Simulation summary

Si2CGe [Pmc2_1, #26] (-1.5% (100) biaxial strain) was studied in r2SCAN, where its longest C–neighbour distance in the first coordination sphere equals 1.987 Å and its out-of-plane strain ε⊥ for the (100) orientation equals 0.629 %.
C14H6Br2O2 [P-1, #2] (at 6 gigapascals) was studied in rVV10, where its longest C–neighbour distance in the first coordination sphere equals 1.467 Å and its relative volume change equals -17.35 %.
p-chloranil (C6Cl4O2) (at 3 gigapascals) was studied in r²SCAN+D3(BJ), where its longest C–neighbour distance in the first coordination sphere equals 1.478 Å and its relative volume change equals -13.33 %.
Within r²SCAN+D3(BJ), C2H6Br5SeTa [Cmc2_1, #36] (at 4 gigapascals) is found to have a longest C–neighbour distance in the first coordination sphere of 1.086 Å and a relative volume change of -17.25 %.